Computed values

1. free pair of neutral beryllium and copper atoms, for the lowest-energy unrestricted determinant found: scalar-relativistic ωB97M-V (remark: unlike r2SCAN's) difference between the numbers of majority- and minority-spin electrons at 0.25 Å 1, difference between the numbers of majority- and minority-spin electrons at 0.3 Å 1, difference between the numbers of majority- and minority-spin electrons at 0.35 Å 1, difference between the numbers of majority- and minority-spin electrons at 0.4 Å 1, difference between the numbers of majority- and minority-spin electrons at 0.45 Å 1, difference between the numbers of majority- and minority-spin electrons at 0.5 Å 1
2. an isolated pair of neutral Cl and Tl atoms, lowest electronic state found, classical scattering by the repulsive part of the potential, by centre-of-mass energy: scalar-relativistic LDA (remark: not checked against measurements) diffusion cross-section Q⁽¹⁾ at E = 100 eV 4.44 Å², diffusion cross-section Q⁽¹⁾ at E = 300 eV 2.75 Å², diffusion cross-section Q⁽¹⁾ at E = 1000 eV 1.50 Å², diffusion cross-section Q⁽¹⁾ at E = 3000 eV 0.766 Å²
3. CH₄ adsorbed on the Ru (101̄1) facet: rev-vdW-DF2 (remark: this method missed its lab check on binding energies) ΔG_ads (harmonic approximation, 200 °C, 10 Pa) 0.67 eV, ΔG_ads (harmonic approximation, 300 °C, 10 Pa) 0.84 eV, ΔG_ads (harmonic approximation, 400 °C, 10 Pa) 1.00 eV
4. gas-phase dissociative ionization e⁻ + MgCl(OSiMe3) → Mg(OSiMe3) + Cl⁺ + 2 e⁻: ωB97M-V//ωB97X-D3(BJ) (remark: not checked against measurements) 0 K thermochemical limit for the reaction 17.85 eV